PdIBr (P21, no. 4) by a calculation of effective masses (r²SCAN on HSE06+D3's structure, without spin-orbit coupling) => larger of the electron and hole density-of-states effective masses (r2SCAN) 1.64 m_0